## monoclinic AuSrSbTe₃ (P2₁/m, no. 11), Si substituting for Sb (Si(Sb)), 1 in 4
PBEsol results
lattice constant a: 8.813 Å
lattice constant b: 4.323 Å
lattice constant c: 9.587 Å
mean distance from the doped site to its 6 nearest neighbours: 2.898 Å
change in volume per atom: -1.426 %

## 1T-VSe2 (P-3m1), Mo substituting for V, 1 in 9
rVV10 results
lattice constant a: 3.392 Å
lattice constant c: 6.129 Å
mean distance from the doped site to its 6 nearest neighbours: 2.607 Å
change in volume per atom: -1.745 %

## orthorhombic AlHf₃P (Cmcm, no. 63)
r2SCAN results
lattice constant a: 3.562 Å
lattice constant b: 11.65 Å
lattice constant c: 9.501 Å
density: 9.994 g/cm³
mean distance to the nearest neighbour: 2.556 Å
mean distance from Al to its 8 nearest neighbours: 2.934 Å

## monoclinic OsRb₂F₂Br₄ (C2/m, no. 12), Ga substituting for Os (Ga(Os)), 1 in 4
r2SCAN results
lattice constant a: 12.06 Å
lattice constant b: 7.418 Å
lattice constant c: 7.374 Å
mean distance from the doped site to its 2 nearest neighbours: 1.844 Å
change in volume per atom: -0.247 %

## tetragonal AuSrAs (I4₁md, no. 109)
r2SCAN results
lattice constant a: 4.410 Å
lattice constant c: 15.48 Å
density: 7.930 g/cm³
mean distance to the nearest neighbour: 2.826 Å
shortest distance between two atoms: 2.552 Å

## tetragonal Sn₂Si₃ (I4̄m2, no. 119), Ge substituting for Sn (Ge(Sn)) (site 2 of 3), 1 in 12
r2SCAN results
lattice constant a: 4.141 Å
lattice constant c: 29.45 Å
mean distance from the doped site to its 4 nearest neighbours: 2.441 Å
change in volume per atom: -1.595 %

## W2S3Te (C2/m)
r2SCAN+D3(BJ) results
lattice constant a: 26.42 Å
lattice constant b: 3.256 Å
lattice constant c: 5.600 Å
density: 8.274 g/cm³
mean distance to the nearest neighbour: 2.452 Å
β of the conventional cell: 99.72 °

## trigonal AgPd₂Mg₇ (P3m1, no. 156)
r2SCAN results
lattice constant a: 4.620 Å
lattice constant c: 10.92 Å
density: 4.038 g/cm³
mean distance to the nearest neighbour: 2.692 Å
shortest distance between two atoms: 2.561 Å

## BaPdGe2 (R-3m)
r2SCAN results
lattice constant a: 4.312 Å
lattice constant c: 17.82 Å
density: 6.753 g/cm³
mean distance to the nearest neighbour: 2.783 Å
shortest distance between two atoms: 2.596 Å

## monoclinic ZnNaSO₄F (C2/c, no. 15), N substituting for O (N(O)) (site 2 of 2), 1 in 16
HSE06 results
lattice constant a: 6.739 Å
lattice constant b: 8.682 Å
lattice constant c: 7.154 Å
mean distance from the doped site to its nearest neighbour: 1.570 Å
change in volume per atom: 0.944 %

## monoclinic Al₈Mn₄Sc (C2/m, no. 12), Zn substituting for Al (Zn(Al)) (12-fold site), 1 in 16
r2SCAN results
lattice constant a: 9.902 Å
lattice constant b: 8.674 Å
lattice constant c: 4.842 Å
mean distance from the doped site to its 12 nearest neighbours: 2.689 Å
change in volume per atom: -0.212 %

## tetragonal yttrium orthovanadate (YVO₄) (I4₁/amd, no. 141), Sn substituting for vanadium (Sn(V)), 1 in 6
r2SCAN results
lattice constant a: 7.156 Å
lattice constant c: 6.406 Å
mean distance from the doped site to its 4 nearest neighbours: 1.929 Å
change in volume per atom: 2.464 %